Calculated properties

compound	symmetry	functional	V/N [Å³ per atom]
VNbCN	P3m1	DFT-r2SCAN	9.8